HSE06 run on Cd6SSe4Te in P3m1, #156 finished: calculated direct gap Eg,dir = 0.873 eV
HSE06 run on Ge2Sn4Se5Te in P3m1, #156, under biaxial strain of -1.5% in the (11-20) plane, other dimensions fixed finished: calculated direct gap Eg,dir = 0.406 eV
DD-RSH-CAM run on Pb2O3 in P2_1/c, #14 finished: calculated direct gap Eg,dir = 2.596 eV
HSE06 run on SrO3 in Aea2, #41, under an applied pressure of 15 GPa finished: calculated direct gap Eg,dir = 4.762 eV
r²SCANh run on ScSbS2 in P1, #1, at the lattice parameters of ScBiS2 finished: calculated direct gap Eg,dir = 1.895 eV
HSE06 run on Ca2SnTe3 in P-3m1, #164 finished: calculated direct gap Eg,dir = 1.779 eV
GFN1-xTB (tight binding) run on zinc-blende SiGe, under an applied pressure of 6 GPa finished: calculated direct gap Eg,dir = 1.831 eV
HSE06+D3(BJ) run on Ti3S5Se in R3, #146, at the lattice parameters of Hf3S5Se finished: calculated direct gap Eg,dir = 0.967 eV